formula & system & functional & remark & net unpaired spin inside the atomic Voronoi polyhedron [electrons] \\
\hline
c-Si & pair made of gold on a lattice site and fluorine at an interstitial site, charge -1, spin 1/2, about Cs symmetry, nucleus: F with 1 Si at 1.63 Å, part of the defect, 2.67 Å from the atom with the most spin & r2SCAN on HSE06 geometries & sensitive to the k-mesh & 0.013 \\